Calculated properties

[LC-ωPBE] Ag₂HgSnSSe₃ (space group #8): calculated largest energy gap near the Fermi level = 4.926 eV, calculated energy gap between occupied and unoccupied states = 4.926 eV
[HSE] Ag₂SnTe₃ (space group #9), substitutional sulfur impurity at the tellurium site (STe) (site 3 of 3), on 1 of 18 sublattice sites: substitutional energy = -0.10 eV
[HSE] ordered PbS₀.₂₅Se₀.₇₅ (space group #44), substitutional gallium impurity at the lead site (GaPb) (site 2 of 3), on 1 of 16 sublattice sites (remark: doubtful: it includes the strain energy of another functional's geometry): substitutional energy = 1.04 eV
[optB88-vdW] Al₂SnWO₈ (space group #8), substitutional antimony impurity at the tin site (SbSn), on 1 of 4 sublattice sites: net spin magnetization integrated over the cell = 1.002 μB, max. atomic spin moment ms = 0.629 μB